* tetragonal SnGe₂Si in I-42d: r²SCAN mass density 4.92 g/cm³, E_coh 3.88 eV/atom
* triclinic FeTa₂Te₆ in P-1: r²SCAN+rVV10 mass density 7.69 g/cm³, energy above the lowest-energy combination of other phases 57 meV atom⁻¹, E_coh 4.34 eV/atom, density of states at the Fermi energy 0.36 per eV per atom
* anatase HfO2 in I41/amd: r²SCAN mass density 8.32 g/cm³, E_coh 7.78 eV/atom; vs measured: HfO2 (monoclinic, P21/c): cohesive energy 7.81 eV per atom (atomization enthalpy at 298 K, thermochemical cycle); HfO2 (phase not stated): density 10.108 g/cm³ (X-ray diffraction)
* triclinic Cu₂Ru₂O₅ in P1: r²SCAN mass density 6.89 g/cm³, energy above the lowest-energy combination of other phases 54 meV atom⁻¹, E_coh 4.76 eV/atom, density of states at the Fermi energy 0.28 per eV per atom
* hexagonal VCu₂Au in P6₃/mmc: r²SCAN mass density 10.61 g/cm³, energy above the lowest-energy combination of other phases 190 meV atom⁻¹, E_coh 3.86 eV/atom, density of states at the Fermi energy 0.43 per eV per atom
* Ca2CuO3 in Immm: r²SCAN mass density 4.28 g/cm³, energy above the lowest-energy combination of other phases -7 meV atom⁻¹, E_coh 5.18 eV/atom; vs measured: density 4.21 g/cm³ (single crystal, X-ray density)
* rhombohedral Cu₃AlP₂ in R3m: r²SCAN+rVV10 mass density 5.03 g/cm³, energy above the lowest-energy combination of other phases 53 meV atom⁻¹, E_coh 4.12 eV/atom, density of states at the Fermi energy 0.17 per eV per atom
* Lu2NiO5 in C2/m: r²SCAN+U mass density 8.49 g/cm³, energy above the lowest-energy combination of other phases 64 meV atom⁻¹
* tetragonal Ti₃VFe₄Sb₄ in I-42m: r²SCAN mass density 7.08 g/cm³, energy above the lowest-energy combination of other phases 36 meV atom⁻¹, E_coh 4.27 eV/atom, density of states at the Fermi energy 0.49 per eV per atom
* CaHg2O3 in P63/mcm: r²SCAN mass density 8.01 g/cm³, energy above the lowest-energy combination of other phases 174 meV atom⁻¹, E_coh 3.16 eV/atom
* trigonal BaAg₃P in P3m1: r²SCAN mass density 7.06 g/cm³, energy above the lowest-energy combination of other phases 97 meV atom⁻¹, E_coh 3.24 eV/atom, density of states at the Fermi energy 0.11 per eV per atom
* monoclinic Ru₂VO₆ in P2₁/c: r²SCAN+U mass density 6.31 g/cm³, energy above the lowest-energy combination of other phases 7 meV atom⁻¹, density of states at the Fermi energy 0.22 per eV per atom